crystal	space group	system	theory	remark	result
the Σ25 (430)[001] symmetric tilt grain boundary in fluorite NiSi2	-	-	DFT-r2SCAN	not checked against measurements; the work of separation may be too high; may not be converged; the cut leaves faces that lie above the crystal's plain ones; may depend on the cell's size	W$_{sep}$ 1.84 J/m²
the gas-phase dissociative electron attachment e⁻ + ZrCpF → ZrF⁻ + Cp	-	-	CCSD(T)//ωB97X-D3(BJ)	not checked against measurements	reaction threshold energy from thermochemistry at 0 K 3.82 eV
the aqueous equilibrium [Zn(C2H7NO)(H2O)4]²⁺ + C2H7NO ⇌ [Zn(C2H7NO)2(H2O)2]²⁺ + 2 H2O	-	ligand, in any protonation state: ethanolamine	LC-ωPBE-D3(BJ)/SMD//B3LYP-D4 with no outer waters	the same calculation in ωB97M-V/SMD missed its lab check; the method's mean absolute error on like measurements is 8.8 log units	binding constant expressed as log10 K at 25 °C 7.4
cubic Ag	Fm$\bar{3}$m, #225	jump of one solute Sn atom into a neighboring Ag vacancy, 2.9 Å jump with fractional vector 0, 0.5, 0.5	RPBE + a wind-force scattering model	the same calculation in r2SCAN missed its lab check	K (= Z*$_{w}$·ρ, j ∥ jump direction, negative along the electron flow) -461 μΩ cm